DFT results

## SnTiSe₂S₂, sheet
GGA-PBE results
theoretical band gap: 0.00 eV

## trigonal Ga₂BAs₃ (P3m1)
HSE results
theoretical band gap: 0.83 eV